DFT results

When the fourth transition state in the aqueous cleavage of the Ti-O bond of Ti(OH)3-OTi(OH)3 (a cluster model of TiO2) by HF2⁻ with NH4⁺ (3 further explicit waters, etchant at 1 mol/L, its parts already together, a path on which the metal first binds the new group; at this point: Ti-O breaks) is calculated with B3LYP-D4/C-PCM, the r(Ti–O_leaving) is 2.894 angstrom and the modulus of the imaginary frequency ωi is 94 1/cm.
We ran B3LYP-D4/C-PCM on the second intermediate in the aqueous cleavage of the Ti-O bond of Ti(OH)3-OSi(OH)3 (a cluster model of a silicate of Ti) by H3PO4 (3 further explicit waters, etchant at 1 mol/L, a path on which the metal first binds the new group; at this point: with the bond whole and a new group other than water on the metal) and found that its r(Ti–O_leaving) is 1.814 angstrom.